HSE06 hybrid DFT run on Pd4GaAs [Pnma] finished: calculated energy gap = 0.0 eV
r2SCAN+rVV10 run on Hf(HPO3)2 [P-3] finished: calculated energy gap = 5.7 eV
HSE06 hybrid DFT run on Nb12O29(SeO4) [C2] finished: calculated energy gap = 3.5 eV
HSE06 hybrid DFT run on Ni2Ru3Ir6 [P-1] finished: calculated energy gap = 0.0 eV
r2SCAN meta-GGA run on Fe2CoP [I-4] finished: calculated energy gap = 0.0 eV
HSE06 hybrid DFT run on RbK2H3 [Immm] finished: calculated energy gap = 4.2 eV
HSE06 hybrid DFT run on Na5OsO6 [C2/m] finished: calculated energy gap = 1.4 eV
HSE06 hybrid DFT run on Ga2Se2S [I41md] finished: calculated energy gap = 2.9 eV
r2SCAN+rVV10 run on CsLiCeSe3 [P21/m] finished: calculated energy gap = 1.1 eV
HSE06 hybrid DFT run on SrInIO6 [P-31c] finished: calculated energy gap = 4.2 eV
HSE06 hybrid DFT run on Cu5Sc5O13 [P1] finished: calculated energy gap = 0.8 eV
HSE06 hybrid DFT run on LaGeS3 [Pna21] finished: calculated energy gap = 0.0 eV
r2SCAN meta-GGA run on ordered CaRh2Sn1.5Ge0.5 [P-4m2] finished: calculated energy gap = 0.0 eV
r2SCAN+U run on BaSr6Bi3Fe3O16 [I4mm] finished: calculated energy gap = 0.0 eV
HSE06 hybrid DFT run on Sr2ZnTe2F2 [P-4m2] finished: calculated energy gap = 2.7 eV
r2SCAN meta-GGA run on BaCu6Ge2S8 [Pbcm] finished: calculated energy gap = 1.2 eV
r2SCAN meta-GGA run on BaMn2N3 [Cmcm] finished: calculated energy gap = 0.0 eV
HSE06 hybrid DFT run on Rb2Li2US4 [C2/m] finished: calculated energy gap = 2.9 eV
HSE06 hybrid DFT run on Cs2MoI6 [Fm-3m] finished: calculated energy gap = 0.5 eV
GW (G0W0@r2SCAN) run on SrMg2BiSb [P3m1] finished: calculated energy gap = 1.8 eV
HSE06 hybrid DFT run on K2MnCrCl6 [I4/m] finished: calculated energy gap = 3.1 eV
HSE06 hybrid DFT run on C16H16O4S [P-1] finished: calculated energy gap = 2.9 eV
HSE06 hybrid DFT run on CsCaCuCl4 [P21/m] finished: calculated energy gap = 4.5 eV
HSE06 hybrid DFT run on Tl3PuS3 [P21/m] finished: calculated energy gap = 1.1 eV